Simulation summary

Formula; System; Functional; Remark; Nuclear quadrupole coupling constant C_Q of ⁶⁷Zn [MHz]
a-InGaZnO₄ cooled at a rate of 270 × 10¹² K/s; Zn atom (bonded to 4 O at 1.95 to 2.02 Å), sample 3, generated by quenching, no defect introduced; HSE06 on r2SCAN geometries; "such values missed their lab check; a learned potential made the glass"; -22.2